DFT results

According to HSE06 at r2SCAN's lattice, an aluminum–sodium defect pair (Al$_{Si}$–Na$_{i}$) in α-quartz silicon dioxide in P3$_{2}$21 (q = 0, point group C1) has an average Al–O bond length over 4 bonds to the defect Al of 1.734 angstrom.